Calculated properties

Within HSE06, a (100) film of TaGa2Al (about 11 Å thick ({110} on the underlying tetragonal axes)) is found to have a calculated band gap of 0.0 eV.
A neutral In vacancy in Sr5InGe2 (space group Fmmm) (32-atom cell, from the pure elements) was studied in PET-MAD-S 1.6 (machine-learned potential), where its defect formation energy equals 1.6 eV.
Within PBEsol+DMFT, RuIr4 (space group I4/m) is found to have a largest lasting moment of a d shell in the paramagnet of 0.103 μB, a largest instantaneous moment of a d shell of 1.562 μB and a mass enhancement of the quasiparticles of 1.048.
Within PBEsol, orthorhombic lanthanum yttriate(100) (6.0 Å thin film) is found to have a surface energy of 1.0 J/m².
Within HSE06, Sn3ZnMg4(110) (space group No. 123) (6.8 Å thin film) (remark: doubtful: it includes the strain energy of another functional's geometry) is found to have a surface energy of 0.6 J/m².
Within r²SCAN+rVV10, Zr3Ba2O8 (space group No. 12) is found to have an energy of formation of -3.6 eV per atom.
Within HSE06, AuCuRb2Cl2Br4(100) (space group No. 139) (14.8 Å thin film) is found to have an ionization potential of 6.5 eV.
The (100) surface of Pb4Se3Te (space group Imm2) (6.2 Å film) was studied in HISS+SOC, where its calculated smallest direct gap equals 1.256 eV.
Within PBEsol+DMFT, RhW (space group No. 2) is found to have a largest lasting moment of a d shell in the paramagnet of 0.028 μB, a largest instantaneous moment of a d shell of 1.274 μB and a mass enhancement of the quasiparticles of 1.040.
Mn3Cr3Fe5Si5 (space group R3m) was studied in PBEsol (remark: doubtful: the average over energy may be far from the value at the Fermi level itself, and can even change the other way), where its density of states within about 0.4 eV of the Fermi level equals 0.785 states/eV per atom.
Within optPBE-vdW, a neutral Mg vacancy in CaMg4Ag2 (space group P42/mnm) (28-atom cell, from the pure elements) (remark: doubtful: it includes the strain energy of another functional's geometry) is found to have a defect formation energy of 1.0 eV.
Zr4O (space group No. 221) was studied in HSE06, where its density of states within about 0.4 eV of the Fermi level equals 0.554 states/eV per atom.
Within rVV10, a sheet of SnGeS2Se2 (space group P21/m) (1 layer) is found to have a cleavage energy of 0.4 J/m².
Within HSE06, AuIrLa3(100) (space group No. 63) (8.3 Å thin film) is found to have a density of states within about 0.2 eV of the Fermi level of 0.781 states/eV per atom.
Within HSE06, PtTl2Cl4Br2(101) (space group No. 139) (17.1 Å thin film) is found to have a calculated band gap of 2.6 eV.
Within r2SCAN, a Pt_Rh center in Zn3RhLa2 (space group No. 25) (1-in-4 replacement) is found to have a lattice constant a of 3.935 Å, a lattice constant b of 4.487 Å, a lattice constant c of 7.668 Å, a mean distance from the doped site to its 3 nearest neighbours of 2.606 Å and a change in volume per atom of 0.208 %.
Within r2SCAN, Pb substituting for Sc in ScInGaN3 (space group P-3m1) (1 in 8) is found to have a substitution energy of 7.6 eV.
Within MS-B86bl, a freestanding sheet of Ti2TeSe6 (space group No. 12) (3L) is found to have a calculated smallest direct gap of 0.261 eV.
A Re_Pt center in A15 PtCr3 (25% Re-doped) was studied in r2SCAN, where its density of states within about 0.4 eV of the Fermi level equals 1.195 states/eV per atom.
A Ru_Co center in CoIr3 (space group No. 187) (1-in-9 replacement) was studied in r2SCAN, where its lattice constant a equals 2.701 Å, its lattice constant c equals 8.620 Å, its mean distance from the doped site to its 12 nearest neighbours equals 2.662 Å and its change in volume per atom equals 0.507 %.
Within PBEsol, Y2MgCa (space group No. 123) (remark: without LO-TO splitting) is found to have a top optical phonon of 238 cm⁻¹.
Hf3CaN4 (space group No. 194) was studied in PBEsol, where its density of states within about 0.4 eV of the Fermi level equals 0.232 states/eV per atom, its shear modulus (Hill average) equals 152.8 GPa, its Young's modulus (Hill average) equals 372.8 GPa, its elastic constant C11 equals 437.6 GPa, its elastic constant C12 equals 116.8 GPa and its elastic constant C13 equals 115.5 GPa.
A Ga_Zn center in ZnIr4Nb3 (space group No. 123) (1-in-4 replacement) was studied in r²SCAN+SOC, where its density of states within about 0.4 eV of the Fermi level equals 0.753 states/eV per atom.
CuCaP2(001) (space group No. 63) (12.8 Å thin film) was studied in HSE06, where its calculated band gap equals 0.0 eV.
Sc3SbTe2 (space group No. 15) was studied in WC, where its density of states within about 0.4 eV of the Fermi level equals 0.669 states/eV per atom.
A neutral As_Al center in ordered Ga0.75Al0.25As (space group No. 25) (32 atoms/cell) was studied in PBEsol, where its mean outward shift of the defect site's first shell of neighbours equals 0.127 Å and its largest shift of a host atom equals 0.138 Å.
Within r²SCAN+rVV10, a Re_Nb center in IrNb3 (space group No. 223) (1-in-24 replacement) is found to have a substitution energy of 0.5 eV.
C15 TiCo2 (space group Fd-3m) was studied in HSE03, where its density of states within about 0.4 eV of the Fermi level equals 0.976 states/eV per atom.
The (001) surface of In8GaBi2 (space group Immm) (8.1 Å film) was studied in PET-OMAD-S (machine-learned potential), where its surface energy equals 0.4 J/m².
Within HSE06, a neutral N interstitial in Ir3RhIn4 (space group I4/mmm) (32-atom cell, from the pure elements) (remark: doubtful: it includes the strain energy of another functional's geometry) is found to have a defect formation energy of 3.9 eV.
Within r2SCAN, Cu2Ag4Fr2TeS3 (space group No. 8) (remark: doubtful) is found to have a mean electron mass of 0.50 electron masses.
Within r2SCAN, the (010) surface of Ti5MoC6 (space group C2/m) (9.1 Å film) is found to have a mean distance to the nearest neighbour of 2.057 Å, a distance between the film's outermost nuclei of 7.568 Å and a shortest distance between two atoms of 2.021 Å.